Computed values

[r2SCAN+rVV10] In4BiTe2 (I41/amd): electrons per atom (filled shells, In 5s) = 1.5, band centre from the Fermi level (filled shells, In 5s) = -4.46 eV, electrons per atom (filled shells, In 5p) = 1.5, electrons per atom (filled shells, Bi 6s) = 1.7, band centre from the Fermi level (filled shells, Bi 6s) = -10.80 eV, electrons per atom (filled shells, Bi 6p) = 3.2
[r2SCAN+rVV10] cesium cerium sulfide CsCe2S4 (Pnma, orthorhombic): electrons per atom (filled shells, Cs 5p) = 6.0, band centre from the Fermi level (filled shells, Cs 5p) = -8.06 eV, electrons per atom (filled shells, Ce 5d) = 1.9, electrons per atom (filled shells, Ce 4f) = 1.1, band centre from the Fermi level (filled shells, Ce 4f) = -0.88 eV, electrons per atom (filled shells, S 3p) = 4.7
[r²SCAN] CuAg4Ga7 intermetallic (P-3m1, trigonal): electrons per atom (filled shells, Ga 4p) = 2.1, band centre from the Fermi level (filled shells, Ga 4p) = -4.13 eV
[r²SCAN] SrLa3Ga2 intermetallic (Pmc21, orthorhombic): electrons per atom (filled shells, La 5d) = 2.2, band centre from the Fermi level (filled shells, La 5d) = -1.36 eV, electrons per atom (filled shells, La 4f) = 0.1, band centre from the Fermi level (filled shells, La 4f) = -0.87 eV, electrons per atom (filled shells, Ga 4s) = 1.3, band centre from the Fermi level (filled shells, Ga 4s) = -5.77 eV
[r²SCAN] VPt9In2 (P4/mmm): electrons per atom (filled shells, In 5p) = 2.1, band centre from the Fermi level (filled shells, In 5p) = -4.81 eV
[r2SCAN+U] Ba2FeSbO6 (Fm-3m, cubic): electrons per atom (filled shells, Ba 5p) = 5.9, band centre from the valence band top (filled shells, Ba 5p) = -10.12 eV, electrons per atom (filled shells, Fe 3d) = 5.7, band centre from the valence band top (filled shells, Fe 3d) = -5.74 eV, electrons per atom (filled shells, Sb 5s) = 0.7, band centre from the valence band top (filled shells, Sb 5s) = -8.06 eV
[r2SCAN+rVV10] Ba4Te3S (Pmmm, orthorhombic): electrons per atom (filled shells, S 3p) = 5.5, band centre from the valence band top (filled shells, S 3p) = -1.26 eV
[r²SCAN] Zr4Nb3 intermetallic (P21/m, monoclinic): electrons per atom (filled shells, Zr 4d) = 3.1, band centre from the Fermi level (filled shells, Zr 4d) = -1.37 eV, electrons per atom (filled shells, Nb 4d) = 4.3, band centre from the Fermi level (filled shells, Nb 4d) = -1.61 eV